Simulation summary

crystal  symmetry  method  theoretical least direct gap [eV]
LiSrP  P-62m  DFT-PBE  1.36